Q: What does DFT (r2SCAN) give for trigonal Cs2K4WO6 (P-3m1, #164)?
A: The net spin moment is 0.0 μB/atom.